DFT results

r²SCAN predicts that In2AsP(110) covered by Ag has an interface energy of 0.724 J/m².